Simulation summary

With DFT-r2SCAN, we obtain for the (21-32) surface plane of YbHg2 (space group P6/mmm) a γ_surf of 0.79 J m-2. With r²SCAN+rVV10, we obtain for the (10-1) surface of TlTeS (space group P21) a γ_surf of 0.18 J m-2. With DFT-r2SCAN, we obtain for the (10-1) surface of Ti5VC6 (space group C2/m) a γ_surf of 1.64 J m-2. With DFT-r2SCAN, we obtain for the (1 0 0) surface plane of B2 MnZn (space group Pm-3m) a γ_surf of 1.66 J m-2. Calculations on the (1 1 2) surface plane of Pr3Cu4Si4 (space group Immm) with DFT-r2SCAN yield a γ_surf of 1.36 J m-2. Calculations on the (101) surface of Cu2InAlSe4 (space group I-4) with DFT-r2SCAN yield a γ_surf of 0.43 J m-2. With DFT-r2SCAN, we obtain for the (1 1 1) surface plane of ScW2 (space group Fd-3m) a γ_surf of 2.60 J m-2. With r²SCAN+rVV10, we obtain for the (101) surface of Ge2TeS (space group P21/m) a γ_surf of 0.34 J m-2. Calculations on the (1 -2 1) surface plane of CaH4P2O8 (space group P-1) with r²SCAN+rVV10 yield a γ_surf of 0.56 J m-2. With DFT-r2SCAN, we obtain for the (0001) surface plane of CsK2Ho(PO4)2 (space group P-3m1) (remark: may be polar) a γ_surf of 0.81 J m-2. With r²SCAN+rVV10, we obtain for the (0 1 3) surface plane of Y6Ir5 (space group Immm) a γ_surf of 1.61 J m-2. Calculations on the (21-32) surface plane of Zr5Al3N (space group P63/mcm) with DFT-r2SCAN yield a γ_surf of 1.92 J m-2. With DFT-r2SCAN, we obtain for the (0 0 1) surface plane of NbGeSb (space group P4/nmm) a γ_surf of 0.94 J m-2. Calculations on the (20-21) surface plane of CaMn2Bi2 (space group P-3m1) with DFT-r2SCAN yield a γ_surf of 0.54 J m-2. Calculations on the (-1 1 2) surface plane of ordered GeSe0.875S0.125 (space group P-1) with r²SCAN+rVV10 yield a γ_surf of 0.33 J m-2. With r²SCAN+rVV10, we obtain for the (1 1 0) surface plane of Cs2CuO2 (space group I4/mmm) a γ_surf of 0.24 J m-2.